Computed values

Crystal, Space group, Case, Method, Remark, Result
clean Ru(0001) surface, -, "reaction HfCl4 → HfCl3* + Cl* at a full inhibitor layer of diethyl disulfide (bound by Et2S2 → 2 C2H5S*; 2.5 per nm²), less one molecule per cell,, surface cell area 1.57 nm²", r2SCAN+rVV10, "not checked against measurements; the inhibitors move aside, over an unknown barrier", "reaction energy before product desorption, relative to the separated reactants -3.00 eV"
"P21/c Hf0.5Zr0.5O2 with 6.25% of the cations replaced by Al, charge-balanced by O vacancies at 1.56% site concentration", -, "-1% biaxial strain relative to the polar phase's (111) plane, lowest-energy orientation for this phase, one Hf15Zr15Al2O63 SQS cell", r2SCAN, not checked against measurements; the monoclinic phase is strongly distorted, computed electronic band gap (counting any defect levels) 4.62 eV
H-covered Si(001)-2×1, -, "reaction GaCl3(g) + H* → GaCl2* + HCl(g) (exchange with a surface group; the two bonds swap partners) at a surface Si atom, 2.36 nm² cell", rev-vdW-DF2//r2SCAN+rVV10, not checked against measurements, "barrier height referenced to the adsorbed state 1.12 eV; saddle-point energy relative to the separated reactants 0.52 eV; reverse reaction barrier relative to the adsorbed product state 0.74 eV; ΔE‡_overall, largest rise from any state to a subsequent one, desorption step included 1.12 eV"
AlIr, "Pm-3m, no. 221", "free-standing [100] nanowire (d = 1.85 nm), modeled as a periodic Al30Ir30 cell of 60 atoms", PBEsol on rescaled r2SCAN geometries, this method missed its lab check on elements' work functions, workfunction ϕ 4.48 eV
otherwise H-covered AlN(0001), -, "reaction NH2* + H* → NH3(g) (recombinative desorption) at two neighbouring top atoms (Al-NH2 and Al-H), H on three top atoms in four, 1.00 nm² cell", r2SCAN+rVV10, the surface rearranged as it relaxed, zero-point correction to the activation barrier -0.10 eV; zero-point correction to the reaction energy (to the separated products) -0.04 eV
the gas-phase reaction Hf(MeCp)2Me(OMe) + NH3 → Hf(MeCp)2(NH2)(OMe) + CH4, -, -, PBE0-D3(BJ), not checked against measurements; the barrier from the reactants' complex may be much higher, "ΔH‡ (298 K), one step, relative to separated reactants 92.4 kJ/mol; entropy of activation at 298 K and 1 bar (elementary step, from separated reactants) -167 J/(mol K)"
chlorine-assisted abstraction BH3* + Cl* → BH2* + HCl* on Mo(110) precovered with 8.9 Cl per nm², -, supercell area of 1.12 nm², r2SCAN+rVV10//rev-vdW-DF2, "not checked against measurements; the layer rearranges into a higher form than its reference, and a lower one may exist", ΔE of reaction with adsorbates at infinite separation 0.64 eV
three-step thermal Ir ALD (Ir(acac)3 → O2 → NH3) on Ir(111), -, "doses: 10 Pa for 2 s then 100 Pa for 10 s then 100 Pa for 10 s, with 5 s purges, acac: acetylacetonate", a mean-field microkinetic model on optB88-vdW//rev-vdW-DF2 (worse than guessing on published processes), "this model missed its lab check; the model has no sink for the precursor's carbon, so any that stays limits growth; no sign that the precursor is stable; near this end, the outcome rests on a by-product's vapour pressure, which is very unsure", upper edge of the ALD window within the scanned range of 50 to 400 °C 350 °C
bare NiAl(110) surface, -, "F atom (bonded to 2 Al of the surface) of reacted SF4 (split into S (on Al and Ni), 2 × F (on Al and Ni) and 2 × F (on Al)), surface concentration Γ = 1.08 nm⁻²", RPBE ΔSCF on r2SCAN+rVV10 geometries, "its lab check passed, but had no case like this; other products may be lower", binding energy Eb of the fluorine 1s level with respect to the Fermi energy after calibration to one experimental line 684.92 eV
low-density a-InGaZnO4 model with ρ = 4.75 g·cm⁻³, -, "Zn atom (bonded to 4 O; 3.86 Å from the defect) at an O vacancy (charge +2; the missing O was bonded to 3 In and 1 Ga; nearest metals In at 2.4 Å, In at 2.6 Å, Ga at 2.7 Å, In at 3.0 Å and Zn at 3.6 Å)", HSE06 on r2SCAN geometries, such values missed their lab check; a learned potential made the glass; the structure isn't a minimum in HSE06; includes a lasting rearrangement of the glass, C_Q(⁶⁷Zn) -23.8 MHz
the aqueous cleavage of the Si-O bond of Si(OH)3-OAs(OH)2 (a cluster model of arsenic-doped oxide) by water, -, "3 further explicit waters, in pure water, associative path", ωB97M-V/C-PCM//B3LYP-D4, "this method missed its lab check; in ωB97M-V/SMD it lies below a neighboring minimum, so is no barrier from that side", Gibbs free energy of the second transition state (H transfer) relative to the separated reactants at 25 °C 71.8 kJ/mol
BH2N(C(CH3)(NCH3))(CH3) adsorbed on Rh(111), -, -, rev-vdW-DF2, this method missed its lab check on binding energies, "harmonic-oscillator adsorption free energy at 10 Pa, 200 °C -1.34 eV; harmonic-oscillator adsorption free energy at 10 Pa, 300 °C -1.02 eV; harmonic-oscillator adsorption free energy at 10 Pa, 400 °C -0.71 eV"
the reaction Co(CH3NC(CH3)NCH2)* → Co* + CH3NC(CH3)NCH2* on Co/Si-terminated CoSi(100), -, -, optB88-vdW//rev-vdW-DF2, this method puts whole depositions too far uphill, ΔE of reaction with adsorbates at infinite separation 0.17 eV
"RuSi(110) surface process RuF5* + SiCl3* → RuF4* + SiCl3F* (CsCl-type crystal, terminated by Ru and Si atoms)", -, -, r2SCAN+rVV10//rev-vdW-DF2, "the same calculation in rev-vdW-DF2 missed its lab check; only an estimate, as no saddle converged; further bonds break past the saddle", activation barrier from reactants adsorbed at infinite separation 1.15 eV
W, "Im-3m, no. 229", "I_i defect, P_HI = P_H2 = 1 bar, solid solution only, compounds not considered", RPBE on rescaled r2SCAN geometries, "not checked against measurements; the small cell strains the interstitial, raising its energy", log10 of the iodine solubility (atoms per host atom) at 100 °C -196.7; log10 of the iodine solubility (atoms per host atom) at 400 °C -111.2; log10 of the iodine solubility (atoms per host atom) at 800 °C -71.5
"free-standing HfO2 slab (parent phase: monoclinic P21/c, orientation: (111), cation layers: 5)", -, adsorbate-free (1 × 2) surface unit cell, PBEsol on r2SCAN+rVV10 geometries, not checked against measurements, specific surface energy (mean of both faces) 1.40 J m⁻²; E − E(bulk monoclinic P21/c) 424.9 meV per cation; absolute electrostatic potential energy difference between the vacuum regions on either side of the slab 0.00 eV
aqueous half-reaction [MoO(OH)4]⁻ + H2O + H⁺ + e⁻ ⇌ [Mo(OH)5(H2O)]⁻, -, -, LC-ωPBE-D3(BJ)/SMD//B3LYP-D4 with no outer waters, the same calculation in ωB97M-V/SMD missed its lab check; the method's mean absolute error on like measurements is 0.44 V, standard redox potential (vs. SHE) -0.76 V
diamond-cubic Ge, Fd-3m, "N on Ge's site next to interstitial H, at the measured lattice, charge 0, C3v symmetry, local vibrational mode: the 3rd highest of 4", r2SCAN, -, "ω_harm 428 1/cm; harmonic vibrational frequency (64-site supercell, single k-point) 431 1/cm; harmonic frequency with the defect's H replaced by D 415 1/cm; harmonic vibrational frequency with the defect's ¹⁴N replaced by ¹⁵N 416 1/cm"
bare TiN(100), -, "reaction [C6H13S]* + MoCl5 → Cl* + [C6H13S]MoCl4 at a full inhibitor layer of hexanethiol (bound by HexSH → C6H13S* + ½ H2; 5.6 per nm²), 1.78 nm² cell", r2SCAN+rVV10, "not checked against measurements; a higher saddle may lie on the way; from a constrained structure, not a true saddle; the adsorbed precursor is ionized, so this holds only at about one per cell", surface reaction barrier starting from the adsorbed state 2.08 eV
non-crystalline In–Ga–Zn oxide with [In]:[Ga]:[Zn] = 1:1:2, -, "O atom (bonded to 2 Ga and 1 Zn; 2.97 Å from the defect) at an O vacancy holding one H (charge +1; as H on metal; the missing O was bonded to 1 In, 1 Ga and 1 Zn; nearest metals Ga at 1.6 Å, In at 2.1 Å, Zn at 2.4 Å, Zn at 3.2 Å and Zn at 3.3 Å)", HSE06 on r2SCAN geometries, such values missed their lab check; a learned potential made the glass, ¹⁷O QCC (C_Q) 4.38 MHz
gas-phase reaction Bi(OMe)3 → Bi(OMe)2 + OMe, -, -, a collision-limit estimate on ωB97M(2)//PBE0-D3(BJ), not checked against measurements, upper bound on log10(k∞/s⁻¹) at 200 °C -11.2; upper bound on log10(k∞/s⁻¹) at 300 °C -5.9; upper bound on log10(k∞/s⁻¹) at 400 °C -2.2
gas-phase dissociative electron attachment e⁻ + GaMe(NHtBu) → Ga(NHtBu) + CH3⁻, -, -, B2GP-PLYP-D3(BJ)//ωB97X-D3(BJ), not checked against measurements, thermochemical reaction threshold ΔE(0 K) 1.13 eV
the gas-phase dissociation In(OEt)⁻ → In⁻ + OEt, -, -, ωB97M-V//ωB97X-D3(BJ), not checked against measurements; an atom's spin-orbit lowering may be too small; a structure keeps a stray imaginary mode, reaction energy for dissociation at 0 K 3.23 eV
amorphous In-Ga oxide (In:Ga = 1:1), -, "O atom (bonded to 1 In and 2 Ga at 1.85 to 2.10 Å), defect-free, quenched sample 3", r2SCAN, such values missed their lab check; a learned potential made the glass, ¹⁷O QCC (C_Q) 5.63 MHz; electric field gradient asymmetry parameter 0.20